Simulation summary

1. AlMe2(OiPr) adsorbed on Si(100)-(2×1), with one H on each dimer atom, coverage 0.85 per nm², reacted: its O on 1 Si, its Al on 1 Si, inserted into a surface bond, and in the surface 1 Si-Si bond opened: r2SCAN+rVV10 (remark: not checked against measurements; counts from the monomer, though the vapour can be largely dimers; other products may be lower) reactive chemisorption energy, gas-phase reference (negative = exothermic) -1.02 eV